Computed values

| formula | case | functional | remark | result |
|---|---|---|---|---|
| c-Si | O–In complex (O$_{i}$–In$_{Si}$), charge +1, Cs symmetry, local vibrational mode: the highest of 2, an asymmetric Si-O-Si stretch | HSE06 at r²SCAN's lattice | the structure may be metastable in r2SCAN | vibrational wavenumber in the harmonic approximation using a cell with 64 sites and a single k point 964 cm^-1 |
| OH-terminated amorphous SiO$_{2}$ (4.1 OH nm⁻²) | loss peak (mostly the antisymmetric deformation of CH3 bonded to N; the higher in wavenumber of 2 such) in the infrared difference spectrum (after less before, reacting groups only, field normal to the surface, 20 cm-1 line width) of the step O-H* + O-Hf(C5H5)(NMe2)2* → (O)2Hf(C5H5)(NMe2)* + HNMe2 (earlier: HfCp(NMe2)3 binds at O-H and loses NMe2 as HNMe2), 1.5 nm² surface cell | r²SCAN+rVV10 | such values missed their lab check in r2SCAN+rVV10; one small patch, and a learned potential made the glass; the product may have lower forms | harmonic normal-mode frequency 1478 cm^-1 |